| formula | symmetry | theory | remark | result |
|---|---|---|---|---|
| Pb2HfNbO6 | P4mm | DFT-PBEsol | - | mean atomic volume 13.6 A^3/atom |
| ordered Mg₀.₅Zn₀.₅O | C2/c | WC | doubtful: it includes the strain energy of another functional's geometry | total energy with respect to the C2/m-ordered phase -0.458 meV per atom |